Computed values

| Formula | Space group | Case | Functional | Remark | Result |
|---|---|---|---|---|---|
| reaction of HF with ScF2(H2O)–OSc(OH)2(H2O) (model compound for Sc2O3) that cleaves the Sc–O linkage in aqueous solution | - | 3 further explicit waters, etchant at 1 mol/L, a path on which the metal first binds the new group | ωB97M-V/SMD//B3LYP-D4 | this method missed its lab check; includes the metal's uptake of water; the metal may hold too few waters; forms with a further bridge, which can be much lower, were left out | Gibbs free energy of association of the separated reactants into the reactant complex at 25 °C -99.2 kJ mol⁻¹; first transition-state free energy referenced to the reactants at infinite separation (scandium–fluorine bond formation, 25 °C) -82.1 kJ mol⁻¹; G(TS2) − G(separated reactants) for the Sc–O bond-breaking step at 25 °C -90.6 kJ mol⁻¹; Gibbs free energy of the product complex relative to the separated reactants at 25 °C -109.3 kJ mol⁻¹ |
| an O vacancy in amorphous Ga-Zn oxide (Ga:Zn = 1:2) | - | mean over 9 sites with 1 Ga + 3 Zn around the O site | HSE06 hybrid DFT | a learned potential made the glass; not checked against measurements; the RPA puts such levels lower in energy | depth of the ε(+2/0) transition level below the CBM, after any downhill hop at each charge 0.22 eV |
| the gas-phase abstraction MoH2(EtCp)2 + NH2 → MoH(EtCp)2 + NH3 | - | - | r²SCAN-D4//ωB97X-D3(BJ) | the same calculation in ωB97M-V missed its lab check on transition metals' reaction enthalpies | H(products) − H(reactants) at 298 K -150.6 kJ mol⁻¹ |
| otherwise H-covered diamond(001)-2×1 | - | reaction BH3(g) → BH2* + H* (dissociative adsorption) at the two atoms of one dimer (bare C and bare C), 1.01 nm² cell | r²SCAN+rVV10 | - | ΔE_ZPE of adsorption, prior to reaction 0.03 eV; zero-point energy correction to the reaction energy from the separated reactants to the product 0.22 eV |
| initially adsorbate-free TiN(100) slab with F added at an areal density of 1.4 nm⁻² | - | recoil ejection of TiF from the surface, kick along the outward normal to the group TiF as a whole, which has 5 Ti-N bonds to the surface and whose Ti lies 1.83 Å below the highest atom, 0.71 nm² cell at 0 K, one trajectory after a recoil of 8.762 eV | r²SCAN molecular dynamics | - | TiF restoring force (t = 10.25 fs) 2.79 eV/Å; TiF restoring force (t = 22 fs) 4.43 eV/Å; TiF restoring force (t = 35.47 fs) 4.02 eV/Å; TiF restoring force (t = 51.57 fs) 2.67 eV/Å; TiF restoring force (t = 74.03 fs) 1.31 eV/Å; TiF restoring force (t = 104.9 fs) 0.80 eV/Å |
| In2O3 in the amorphous state | - | O atom (bonded to 4 In; 2.90 Å from the defect) at interstitial H (charge +1; as a hydroxyl; nearest metals In at 2.4 Å, In at 2.4 Å, In at 2.5 Å, In at 2.7 Å and In at 3.5 Å) | HSE06 on r²SCAN geometries | such values missed their lab check; a learned potential made the glass; the structure isn't a minimum in HSE06 | oxygen-17 quadrupolar coupling C_Q -1.18 MHz |
| clean Ni(111) | - | ordered monolayer of the phosphonic acid C12H11O3P (R-PO(OH)2 → RPO3H* + ½ H2, R = biphenyl-4-yl) | optB88-vdW on rev-vdW-DF2 geometries | this kind of calculation missed its lab check | grafting density σ with minimum energy per molecule (σ = 3.21, 3.85 or 4.81) 3.85 molecules/nm² |
| amorphous InGaZnO_x (In/Ga/Zn molar ratio 1/2/1) | - | O atom (neighbours Ga at 1.86 Å (which has 4 O), Ga at 1.88 Å (4 O), Zn at 1.90 Å (3 O); 2.85 Å from the defect) at an O vacancy (charge +2; the missing O was bonded to 1 In, 1 Ga and 2 Zn; nearest metals Ga at 2.5 Å, In at 2.6 Å, Zn at 2.6 Å, Zn at 3.4 Å and Ga at 3.5 Å), 1 eV broadening, energy scale calibrated to ZnO's measured peak | r²SCAN with half a core hole | not checked against measurements; a learned potential made the glass | cross section at the 1st of 3 maxima in the O K-edge NEXAFS spectrum 1.11 Mb; O K-edge absorption cross section at the 2nd of 3 peaks 1.03 Mb; O K-edge XANES intensity at the top of peak 3 of 3 (as a cross section) 0.66 Mb |
| monoclinic ZrO2 | P21/c | Si on Zr's site next to interstitial O, charge -1, spin 1/2, about C1 symmetry, nucleus: O with 1 O at 1.99 Å and 3 Zr at 2.16 to 2.17 Å, 1.99 Å from the atom with the most spin | DD-PBE0 on HSE06 geometries | this charge is never the stable one | ¹⁷O isotropic hyperfine coupling constant -60.8 MHz; axial component of the ¹⁷O hyperfine tensor, (A∥ − A_iso)/2 -76.0 MHz; ¹⁷O quadrupole coupling constant -6.03 MHz; local spin population from Voronoi analysis 0.462 electrons |
| clean Cu(111) | - | Cl atom (in Cl3W; bonded to W; one of 3 alike) of the adsorbed product of the step WCl4* → WCl3* + Cl* (earlier: WCl5 dissociates at its bond to Cl), coverage 1.14 per nm² | r²SCAN on r²SCAN+rVV10 geometries | the product may have lower forms | ground-state partial charge on Cl from Bader analysis -0.50 e; Cl Bader charge (core-hole state, incl. hole charge) 0.00 e; Bader electrons gained by the adsorbate upon core-hole creation (overestimates the charge transfer) 0.80; spread of the Cl 2p3/2 initial-state shifts across like atoms (highest minus lowest) 0.27 eV |
| low-cristobalite SiO2 (101) facet terminated by single silanols at 4.9/nm² | - | C atom (in C8H24N4O3Ta; bonded to 2 H, N and O) of the adsorbed product of the step O-Ta(NMe2)4* + O3 → O-Ta(NMe2)3(NMeCH2-OOOH)* (earlier: Ta(NMe2)5 binds at O-H and loses NMe2 as HNMe2), coverage 0.61 per nm² | r²SCAN ΔSCF on r²SCAN+rVV10 geometries | not checked against measurements; the product may have lower forms | C 1s binding energy shift with respect to C bonded to 3 H and N in gaseous pentakis(dimethylamido)tantalum 1.58 eV; initial-state part of the C 1s shift (relative to C bonded to 3 H and N in gaseous Ta(NMe2)5) 2.35 eV; final-state (screening) part of the C 1s shift (relative to C bonded to 3 H and N in gaseous Ta(NMe2)5) -0.77 eV |
| ordered Hf0.5Zr0.5O2 | Pc | Si atom occupying a Hf lattice site (Si_Hf), net spin 1 μB at charge +1 and 0 μB at charge 0 | HISS | it has rearranged away from the named sites; such values missed their lab check | vertical emission energy for recombination of a conduction band electron with the defect in charge state +1 3.25 eV |